Computed values

| Formula | Space group | Case | Theory | Remark | Result |
|---|---|---|---|---|---|
| a-Al$_{2}$O$_{3}$ (7.2 OH/nm²) | - | reaction O-[C3H9Si]* + Mo(MeCp)(CO)2(NO) → O-Mo(CO)2(NO)* + [C3H9Si]MeCp (Mo(MeCp)(CO)2(NO) = dicarbonyl(methylcyclopentadienyl)(nitrosyl)molybdenum) at a full inhibitor layer of (dimethylamino)trimethylsilane (bound by SiMe3(NMe2) + H* → SiC3H9* + C2H7N; 2.7 per nm²), at a gas pressure of 10 Pa, in a 1.11 nm² simulation cell | transition-state theory on HSE06-D3(BJ)//r2SCAN+rVV10 | not checked against measurements; one patch of a glass that a learned potential made; the slab has a lower form; with estimated vibrations | decadic logarithm of the rate coefficient in s⁻¹ for reaction out of the adsorbed state at 250 °C -20.8 |
| bare TiN(100) versus amorphous SiO2 with 4.1 OH per nm² | - | initial uptake of WF6 after the inhibitor acetylacetone (enol) (100 Pa; a layer with a one-molecule gap in each cell wherever it stays), precursor at 10 Pa | transition-state theory on r2SCAN+rVV10 (no better than guessing on published processes) | this method missed its lab check on sticking probabilities; first steps on ideal surfaces, not a film's selectivity; one patch of a glass that a learned potential made; the slab has a lower form; this approach missed its lab check on selectivity; uptake on TiN(100) is rough | lg of the uptake rate on TiN(100) relative to that on SiO$_{2}$, at 250 °C 4.8; lg of the uptake rate on TiN(100) relative to that on SiO$_{2}$, at 400 °C 4.9; lg of the uptake rate on TiN(100) relative to that on SiO$_{2}$, at 550 °C 4.8 |
| next NH adsorbed on the (211) face of iridium with an existing adlayer of 9.1 NH/nm² | - | supercell area of 1.09 nm² | rev-vdW-DF2 | - | d(N_ads–Ir_surf), shortest 2.01 Å; length of the N–H bond in the adsorbed state 1.03 Å |
| wurtzite Al0.75Sc0.25N with Hf on 6.25% of the cation sites and compensating vacancies on 2.08% of the cation sites | - | (0001) film at +2% biaxial strain, one quasi-random Al32Sc12Hf3N48 cell | PBEsol | the same calculation in r2SCAN+rVV10 missed its lab check; functionals disagree widely | square of the thickness-mode electromechanical coupling factor k$_{t}$ 44.1 % |
| gaseous TaCl4(OSiH3) | - | - | PBE0-D3(BJ) | - | electric dipole moment 2.75 D; HOMO energy level -8.75 eV; theoretical ΔE$_{HOMO}$-LUMO 5.41 eV; E$_{ZPE}$ 90.8 kJ/mol; standard absolute molar entropy, 298 K 464 J/(mol K); harmonic ν̃ of the most intense IR band 924 1/cm |
| complex of one oxygen vacancy and 2 hydrogen atoms near the a-Al$_{2}$O$_{3}$/a-InGa$_{3}$Zn$_{2}$O$_{8}$ interface | - | in the amorphous Al$_{2}$O$_{3}$, 0.7 Å away from interface 1 | TASK | one site in one model; one charge is only metastable; includes a wider rearrangement of the stack; the same calculation in HSE06 missed its lab check | (+2/+1) charge transition level above the VBM of amorphous InGa$_{3}$Zn$_{2}$O$_{8}$ 4.71 eV |
| SiOCN (amorphous, 11 at% H, model formula Si$_{40}$O$_{40}$N$_{18}$C$_{10}$H$_{14}$) | - | reaction Si-O + H2O → Si-OH + H-O of one molecule with one Si-O bond, single site chosen for a low-energy transition state: bond length 1.65 Å, Si under attack with 2 O and 2 N neighbors, departing O with 2 Si neighbors and a bond angle of 134° | PBE0-D3(BJ) on r2SCAN+rVV10 geometries | the same calculation in r2SCAN+rVV10 missed its lab check on reaction energies; the glass is a bond-switching model | overall reaction energy from the free gas molecule and guest-free glass to the product (negative if downhill) -0.83 eV |
| Ta$_{2}$N | P$\bar{3}$1m | Si diffusing interstitially | r²SCAN | - | silicon Bader net charge in the minimum-energy state -1.07 e; local magnetic moment on Si in the most stable configuration 0.0 Bohr magnetons; ground-state relaxation volume 16.7 Å^3; shortest Si-Ta distance in the lowest-energy state 2.33 Å; shortest Si-N distance in the lowest-energy state 2.69 Å |
| Cu | Fm$\bar{3}$m | interstitial C paired with Rh substituting for Cu, separated by 4.07 Å, 1 host atom adjacent to both, 6 Cu around C, 108-site supercell | PBEsol on rescaled r2SCAN geometries | not checked against measurements; may not be converged with the k-mesh | binding energy (positive for attraction) 0.003 eV |
| the aqueous cleavage of the Ge-Si bond of Ge(OH)3-SiH3 (a cluster model of SiGe) by F⁻ | - | 3 further explicit waters, etchant at 1 mol/L, associative path | PBE0-D3(BJ)/SMD//B3LYP-D4 | this method missed its lab check | product-complex free energy at 25 °C, referenced to the free reactants 12.8 kJ/mol |
| Ru$_{2}$Al$_{3}$ | I4/mmm | Ru$_{Al}$ center, Wyckoff position 4e (Al) | r2SCAN + dilute-defect thermodynamics | not checked against measurements; it's magnetic in only some functionals | effective defect formation energy in the stoichiometric compound at low temperature 2.01 eV |
| MoP | P$\bar{6}$m2 | freestanding (0001) thin film (t = 0.8 nm), 5 atomic planes, Mo termination on each side, ordered F adsorption on the top surface at 5.5 atoms nm⁻² | PBEsol + non-self-consistent spin-orbit coupling on rescaled r2SCAN geometries | - | DOS at E$_{F}$ per conductor atom 1.02 states/(eV atom) |
| Si dangling bond back-bonded to three O atoms near the interface of SiO$_{2}$ on Si$_{0.75}$Ge$_{0.25}$(001) strained to Si | - | 3.6 Å into the amorphous SiO2 from interface 2, total charge 0, reaction: Si• + HCl → Si-Cl + H | r2SCAN+rVV10 + transition-state theory with a kT/h prefactor | one path at one site in one model; the released atom ends up bonded, not free; an end point may not be fully relaxed; more than one step, with one saddle converged; not checked against measurements | log10 k_−1 (k_−1 in s⁻¹, reverse step, ZPE-corrected) at 125 °C -8.7; log10 k_−1 (k_−1 in s⁻¹, reverse step, ZPE-corrected) at 400 °C 0.4 |
| gaseous trimethoxyphosphine (P(OMe)3) | - | C atom (bonded to 3 H and O; one of 3 alike), isolated molecule | r2SCAN+rVV10 | - | internuclear distance of the carbon-hydrogen bond 1.09 Å; internuclear distance of the carbon-oxygen bond 1.43 Å |
| Hf$_{2}$Si | I4/mcm | 0.2 at% Hf above stoichiometry | RPBE + transition-state theory with r2SCAN vibrations | the same calculation in r2SCAN missed its lab check on diffusion in compounds; a lower path may exist | E$_{a}$ of the formula-unit net-transport diffusivity (not tracer) at 300 °C, ⊥ c 6.06 eV; log10[D$_{f}$.u. (cm² s⁻¹)] for net mass transport, not tracer diffusion, at 100 °C, ⊥ c -82.1; log10[D$_{f}$.u. (cm² s⁻¹)] for net mass transport, not tracer diffusion, at 300 °C, ⊥ c -53.5; log10[D$_{f}$.u. (cm² s⁻¹)] for net mass transport, not tracer diffusion, at 400 °C, ⊥ c -45.6 |
| gaseous Fe(C4H6)(CO)3⁺ | - | doublet, cation of: (butadiene)tricarbonyliron | PBE0-D3(BJ)//ωB97X-D3(BJ) | - | electronic spin-state splitting E$_{quartet}$ − E$_{doublet}$ 0.45 eV |
| clean Rh(111) surface | - | surface Rh atom (bonded to 9 Rh, and to Cl and Mo of the adsorbate; 0.2 Å above the adsorbate-free surface's top heavy atom; one of 2 alike) beside the adsorbed product of the step MoCl5 → MoCl4* + Cl*, adsorbed at a surface density of 1.01 × 10¹⁴ per cm² | r2SCAN on r2SCAN+rVV10 geometries | the product may have lower forms | ground-state partial charge on Rh from Bader analysis 0.04 e; Bader charge of Rh with the core hole (hole charge included) -0.08 e |
| BN | P$\bar{6}$m2 | - | rev-vdW-DF2 | not checked against measurements | harmonic Gibbs formation energy at 200 °C and 1 bar N$_{2}$, vs. α-boron and N$_{2}$ gas -1.080 eV/atom; harmonic Gibbs formation energy at 300 °C and 1 bar N$_{2}$, vs. α-boron and N$_{2}$ gas -1.034 eV/atom; harmonic Gibbs formation energy at 400 °C and 1 bar N$_{2}$, vs. α-boron and N$_{2}$ gas -0.989 eV/atom |
| the aqueous reaction NH3 + Al(OH)2(NHAl(OH)2(H2O))(H2O) → Al(OH)2(NH2)(H2O) + Al(OH)2(NH2)(H2O) | - | undissociated molecules at 1 mol/L in pure water, no explicit solvent | DLPNO-CCSD(T)/CBS//B3LYP-D4 plus ωB97M-V/SMD solvation | checked against only a few measurements | ΔG$_{rxn}$ at 25 °C -63.9 kJ/mol |
| substitution step from [TaO(OH)$_{4}$(H$_{2}$O)]⁻ to [Ta(C$_{2}$H$_{3}$O$_{2}$)(OH)$_{5}$]⁻ in water (C$_{2}$H$_{4}$O$_{2}$ consumed, H$_{2}$O released) | - | ligand, in any protonation state: acetate | ωB97M-V/C-PCM//B3LYP-D4 with no outer waters | not checked against measurements, and ωB97M-V/SMD's mean absolute error on binding constants is 8.1 log units | logarithm of the equilibrium constant (log_10 K) at 25 °C 6.4 |
| gas-phase bond cleavage in ZrCl$_{2}$⁻ yielding ZrCl + Cl⁻ | - | - | ωB97M-V//ωB97X-D3(BJ) | not checked against measurements; a ground state's spin is unsure | energy of dissociation at 0 K 3.33 eV |
| elementary step AlH(CH$_{3}$)$_{2}$* + TiF$_{4}$* → AlH(CH$_{3}$)$_{2}$F* + TiF$_{3}$* on Al-terminated Al$_{3}$Ti(110) | - | - | harmonic transition-state theory on RPBE//rev-vdW-DF2 | - | log10(k$_{f}$/s⁻¹) at 200 °C, per site at unit coverages 4.8; log10(k$_{f}$/s⁻¹) at 300 °C, per site at unit coverages 6.4; log10(k$_{f}$/s⁻¹) at 400 °C, per site at unit coverages 7.5; lg(k$_{rev}$/s⁻¹) at 300 °C, site-normalised, unit coverages 6.9 |
| (01$\bar{1}$2) GaF$_{3}$ at the fivefold site | - | ligand transfer F* + SiHCl(CH3)2 → Cl* + SiHF(CH3)2, which hands Cl to a top Ga atom (originally bonded to 5 F), 2.01 nm² supercell | r2SCAN+rVV10 | - | Bader charge of the reacting Ga atom at the transition state 2.14 e; Bader charge of the reacting F atom at the transition state -0.82 e; Bader charge of the reacting Si atom at the transition state 2.90 e; Bader charge of the reacting Cl atom at the transition state -0.60 e |
| a-In-Ga-O (cation ratio In:Ga = 1:2) | - | Ga atom (bonded to 6 O; 3.71 Å from the defect) at an O vacancy holding one H (charge -1; as H on metal; the missing O was bonded to 2 In and 1 Ga; nearest metals Ga at 1.5 Å, In at 2.0 Å, In at 2.4 Å, Ga at 3.0 Å and Ga at 3.4 Å) | r²SCAN | such values missed their lab check; a learned potential made the glass; metals trap two of the electrons, and in HSE06 such forms are almost never as stable as charge +1 | ⁷¹Ga quadrupolar coupling constant C_Q -19.9 MHz; η$_{Q}$ 0.66 |